Simulation summary

Si2CN4 in Aea2, P on N's site, on the 8b site with 1 C neighbours at a mean 1.21 Å / DFT (r2SCAN) (remark: this charge state isn't settled) / distance from the P atom to its nearest neighbour, C (charge -2): 1.78 Å / displacement of the P atom from the lattice site (charge -2): 0.54 Å